r2SCAN+U+rVV10 gives Fe1 La1 O5 Sn1 (space group P2_1/c, No. 14) a maximum local moment m_max of 3.74 μ_B, a Js of 0.00 T and an energy gain of the FM state over the most stable alternative spin configuration of -11 meV per magnetic atom.
PBEsol gives C1 Cr1 Mn1 Ti1 (111) (space group P4/nmm, No. 129) an E_vac − EF of 4.30 eV.
r²SCAN predicts that Al1 Li1 Mn2 (100) (space group F-43m, No. 216) has an E_surf of 1.54 J/m^2.
PET-MAD, harmonic, on a structure that the potential relaxed and DFT didn't gives Te3 W2 (space group Cm, No. 8) a frequency of the softest zone-centre optic mode with a machine-learning interatomic potential (negative when imaginary) of 1 cm^-1, a highest zone-centre mode wavenumber from an ML force field neglecting LO/TO splitting of 234 cm^-1, a lowest phonon frequency at cell-doubling wavevectors from a machine-learning potential (negative if imaginary) of 0 cm^-1, a MLIP minimum phonon frequency ω_min (negative if imaginary, otherwise 0) of 0 cm^-1, a maximum phonon frequency (machine-learning potential) of 234 cm^-1 and an average vibrational frequency calculated with a machine-learned force field of 124 cm^-1.
r²SCAN predicts that ReMnGe2 (space group P21/m) has a formation enthalpy of -0.02 eV per atom.
r²SCAN gives Ba2 Fe1 N2 Ni2 (space group Cmce, No. 64) a modulus of elasticity in shear of 27 GPa and a Young modulus of 71 GPa.
r²SCAN predicts that Co2 Ir1 Mn1 (space group I-4m2, No. 119) (remark: the magnetic order is undecided) has a maximum local moment m_max of 3.39 μ_B, a Js of 0.11 T, an absolute spin polarisation at the Fermi level of 53 % and an energy gain of the FM state over the most stable alternative spin configuration of -2 meV per magnetic atom.
r2SCAN+rVV10 predicts that the (101) surface of Cs2FeVSe4 (space group P4222) (remark: may be polar) has an E_surf of 0.46 J/m^2.